DFT results

Within MPB, on r2SCAN with the gap of HSE06, CuAlSi2P4 (Pc) is found to have a minimum pitch between two waveguides at 1310 nm of 956 nm.